TaReS3Te (space group P3m1, no. 156) by r2SCAN+rVV10 => formation energy from the elements -0.71 eV per atom
Sc6InN7 (space group R-3) by PET-OMat-S (machine-learned potential) => K0 187 GPa
Ni5In (space group C2/m, no. 12) by PBEsol => net spin moment 0.18 Bohr magnetons per atom
NiSbO2 (space group C222_1, no. 20) by MACE-MPA-0 (machine-learned potential) (remark: doubtful: it relaxed to a cell whose proportions differ from the given one's by over 8%; without LO-TO splitting) => highest-frequency Γ mode without LO–TO splitting 520 cm^-1